Calculated properties

- BeCN2 (I-42d, No. 122): DFT-r2SCAN piezoelectric stress coefficient e33 maximized over crystal orientation 0.09 C/m², longitudinal d_max 1.0 pC/N, maximum shear piezoelectric charge constant 3.7 pC/N, absolute value of the hydrostatic piezoelectric charge coefficient 0.0 pC/N, maximum longitudinal piezoelectric voltage coefficient g33* 17.6 mV m/N, largest squared thickness coupling factor 0.1 %
- La2HfN2S2 (I4/mmm, No. 139), hole carriers: HSE06+SOC S (900 K, doping 1e+18 cm⁻³) 582 μV K⁻¹, S (900 K, doping 1e+19 cm⁻³) 385 μV K⁻¹, S (900 K, doping 1e+20 cm⁻³) 196 μV K⁻¹, S (900 K, doping 1e+21 cm⁻³) 78 μV K⁻¹
- Na2MnSiO4 (Pc, No. 7): r²SCAN+U and HSE06 maximum polar-mode LO frequency ωLO 983 cm⁻¹
- YbMoO4Cl (P-1): DFT-r2SCAN (remark: without LO-TO splitting) ω_max(Γ) 963 cm⁻¹
- alpha-LiAlO2 (R-3m, No. 166), conduction-band electrons: HSE06+SOC S (300 K, doping 1e+18 cm⁻³) -411 μV K⁻¹, S (300 K, doping 1e+19 cm⁻³) -219 μV K⁻¹, S (300 K, doping 1e+20 cm⁻³) -72 μV K⁻¹
- ordered CaZr0.5Ti0.5GeO5 (P-1, No. 2): DFT-r2SCAN energy above the ground-state hull 5 meV atom⁻¹, cohesive energy 6.09 eV atom⁻¹, mass density 4.31 g/cm³
- Ca11Al14O32 (C2), electrons: r²SCAN+SOC S (300 K, doping 1e+18 cm⁻³) -416 μV K⁻¹, S (300 K, doping 1e+19 cm⁻³) -224 μV K⁻¹, S (300 K, doping 1e+20 cm⁻³) -73 μV K⁻¹
- BeCdSi2As4 (I-4, No. 82): DFT-r2SCAN static dielectric constant ε0 12.3
- Ga2Ge2O7 (P21/c, No. 14), conduction-band electrons: r²SCAN+SOC S (300 K, doping 1e+18 cm⁻³) -345 μV K⁻¹, S (300 K, doping 1e+19 cm⁻³) -161 μV K⁻¹, S (300 K, doping 1e+20 cm⁻³) -45 μV K⁻¹
- AlTa2O6 (P42/mnm, No. 136): DFT-r2SCAN (remark: without LO-TO splitting) ω_max(Γ) 834 cm⁻¹
- Pr4O4(PO4)Cl (Pmn21): DFT-r2SCAN main Raman peak position 309 cm⁻¹, integrated intensity of the strongest Raman line as a percentage of the total 14, Raman efficiency (strongest line) 49 ×10⁻⁹ per cm per sr, spectrally integrated Raman efficiency (all bands) 350 ×10⁻⁹ per cm per sr, mean optical dielectric constant 3.67
- Ba6P3O (Cmc21, No. 36): r²SCAN+rVV10 average phonon frequency 125 cm⁻¹, ΘD from the first moment of the phonon DOS 240 K, max. phononic bandgap width 30 cm⁻¹, ZPVE 23.2 meV atom⁻¹, specific heat at constant volume at 298 K 0.257 J/(g K)
- Ag3SeO3F3 (R3), electrons: HSE06+SOC (PF/τ)_max (300 K) 2.5 ×10¹⁰ W/(m K² s), (PF/τ)_max (600 K) 7.1 ×10¹⁰ W/(m K² s), (PF/τ)_max (900 K) 13 ×10¹⁰ W/(m K² s)
- Hg2Mo2O7 (P-1), at 300 K: DFT-r2SCAN median vg of heat-carrying phonons along the κ_max direction 1.8 km s⁻¹, κ-weighted median phonon lifetime for transport along the most conductive direction 7.1 ps
- CaSe2O5 (Pbcn, No. 60): DFT-r2SCAN √⟨u²⟩ per Cartesian component for Ca at 298 K 0.105 Å, √⟨u²⟩ per Cartesian component for Se at 298 K 0.116 Å, √⟨u²⟩ per Cartesian component for O at 298 K 0.147 Å
- ilmenite-type MnGeO3: PBEsol+U maximum polar-mode LO frequency ωLO 677 cm⁻¹